Computed values

When an O atom (bonded to 1 In, 2 Ga and 1 Zn; 3.74 Å from the defect) at interstitial H (charge +1; as a hydroxyl; nearest metals Ga at 2.5 Å, In at 2.6 Å, In at 2.6 Å, In at 2.8 Å and Zn at 3.2 Å) in amorphous In-Ga-Zn oxide (In:Ga:Zn = 2:3:1) is calculated with LAK on r2SCAN geometries (remark: such values missed their lab check; a learned potential made the glass; includes a lasting rearrangement of the glass), the C_Q(¹⁷O) is -1.35 MHz.
We ran LAK on r2SCAN geometries on an O atom (bonded to 2 In and 1 Ga; 3.97 Å from the defect) at interstitial H (charge -1; as a hydroxyl; nearest metals In at 2.6 Å, Zn at 2.6 Å, In at 2.7 Å, Ga at 2.8 Å and Ga at 3.0 Å) in amorphous In-Ga-Zn oxide (In:Ga:Zn = 3:2:1) (remark: such values missed their lab check; a learned potential made the glass; it may ionize in a larger cell; metals trap two of the electrons, and in HSE06 such forms are almost never as stable as charge +1) and found that its C_Q(¹⁷O) is 3.84 MHz.
When an O atom (of a hydroxyl; neighbours Ga at 2.03 Å (which has 5 O), In at 2.22 Å (6 O), In at 2.23 Å (5 O); H at 0.963 Å; 0.96 Å from the defect) at interstitial H (charge +1; as a hydroxyl; nearest metals Zn at 2.4 Å, Ga at 2.5 Å, Ga at 2.5 Å, In at 2.7 Å and In at 2.8 Å) in amorphous 1:4:1 indium-gallium-zinc oxide is calculated with HSE06 on r2SCAN geometries (remark: such values missed their lab check; a learned potential made the glass), the C_Q(¹⁷O) is -5.88 MHz and the asymmetry parameter of the nuclear quadrupole interaction is 0.22.
When an O atom (bonded to 3 Ga; 3.27 Å from the defect) at interstitial H (charge +1; as a hydroxyl; nearest metals Ga at 2.4 Å, Ga at 2.5 Å, In at 2.5 Å, Ga at 2.7 Å and Ga at 3.3 Å) in a-InGaO (In:Ga = 1:5) is calculated with r²SCAN (remark: such values missed their lab check; a learned potential made the glass), the C_Q(¹⁷O) is 5.88 MHz and the asymmetry parameter of the nuclear quadrupole interaction is 0.29.
When an O atom (bonded to 2 In, 1 Ga and 1 Zn; 3.46 Å from the defect) at an O vacancy holding one H (charge -1; as H on metal; the missing O was bonded to 1 In, 1 Ga and 1 Zn; nearest metals Ga at 1.5 Å, Zn at 1.7 Å, In at 2.3 Å, Zn at 3.0 Å and Zn at 3.3 Å) in low-density a-InGaZnO₄ model with ρ = 5.24 g·cm⁻³ is calculated with r²SCAN (remark: such values missed their lab check; a learned potential made the glass; it may ionize in a larger cell; metals trap two of the electrons, and in HSE06 such forms are almost never as stable as charge +1; the sign means little, as η is near 1), the C_Q(¹⁷O) is 2.22 MHz and the asymmetry parameter of the nuclear quadrupole interaction is 0.94.
We ran r²SCAN on an O atom (bonded to 2 Ga and 1 Zn at 1.81 to 1.99 Å) in a-GaZnO (Ga:Zn = 5:1) (sample 6, generated by quenching, no defect introduced) (remark: such values missed their lab check; a learned potential made the glass; the sign means little, as η is near 1) and found that its C_Q(¹⁷O) is -4.71 MHz and its asymmetry parameter of the nuclear quadrupole interaction is 0.92.
When an O atom (bonded to 3 Ga; 3.18 Å from the defect) at an O vacancy holding one H (charge -1; as H on metal; the missing O was bonded to 2 In and 1 Ga; nearest metals In at 1.9 Å, In at 1.9 Å, Ga at 1.9 Å, In at 3.3 Å and Ga at 3.5 Å) in a-InGaO (In:Ga = 1:2) is calculated with HSE06 on r2SCAN geometries (remark: such values missed their lab check; a learned potential made the glass; metals trap two of the electrons, and in HSE06 such forms are almost never as stable as charge +1), the C_Q(¹⁷O) is 4.44 MHz.
We ran r²SCAN on an O atom (bonded to 1 Ga and 3 Zn; 3.77 Å from the defect) at interstitial H (charge -1; as a hydroxyl; nearest metals Zn at 2.4 Å, Zn at 2.5 Å, Zn at 2.5 Å, Zn at 2.8 Å and Zn at 3.1 Å) in a-GaZnO (Ga:Zn = 1:5) (remark: such values missed their lab check; a learned potential made the glass; it may ionize in a larger cell; metals trap two of the electrons, and in HSE06 such forms are almost never as stable as charge +1) and found that its C_Q(¹⁷O) is -2.65 MHz and its asymmetry parameter of the nuclear quadrupole interaction is 0.87.
We ran r²SCAN on an O atom (bonded to 3 In and 1 Zn; 3.66 Å from the defect) at an O vacancy (charge +2; the missing O was bonded to 2 In and 2 Zn; nearest metals Zn at 2.3 Å, In at 2.4 Å, In at 2.4 Å, Zn at 2.7 Å and In at 3.8 Å) in a-InZnO (In:Zn = 5:1) (remark: such values missed their lab check; a learned potential made the glass) and found that its C_Q(¹⁷O) is 1.38 MHz and its asymmetry parameter of the nuclear quadrupole interaction is 0.88.
We ran r²SCAN on an O atom (bonded to 2 Ga and 1 Zn; 3.62 Å from the defect) at an O vacancy holding two H (charge +2; as one H on metal and a hydroxyl; the missing O was bonded to 2 Ga and 1 Zn; nearest metals Zn at 1.7 Å, Ga at 1.8 Å, Ga at 3.1 Å, Ga at 3.3 Å and Ga at 3.3 Å) in a-GaZnO (Ga:Zn = 2:1) (remark: such values missed their lab check; a learned potential made the glass; includes a lasting rearrangement of the glass) and found that its C_Q(¹⁷O) is 3.25 MHz and its asymmetry parameter of the nuclear quadrupole interaction is 0.15.
When an O atom (bonded to 3 In and 1 Zn; 2.85 Å from the defect) at interstitial H (charge -1; as a hydroxyl; nearest metals Zn at 2.5 Å, In at 2.6 Å, In at 2.6 Å, Zn at 2.7 Å and In at 2.9 Å) in a-InZnO (In:Zn = 2:1) is calculated with LAK on r2SCAN geometries (remark: such values missed their lab check; a learned potential made the glass; it may ionize in a larger cell; metals trap two of the electrons, and in HSE06 such forms are almost never as stable as charge +1; includes a lasting rearrangement of the glass), the C_Q(¹⁷O) is -2.78 MHz.
When an O atom (bonded to 2 In and 2 Ga at 1.91 to 2.32 Å) in a-InGaO (In:Ga = 2:1) (sample 7, generated by quenching, no defect introduced) is calculated with r²SCAN (remark: such values missed their lab check; a learned potential made the glass), the C_Q(¹⁷O) is 2.70 MHz and the asymmetry parameter of the nuclear quadrupole interaction is 0.61.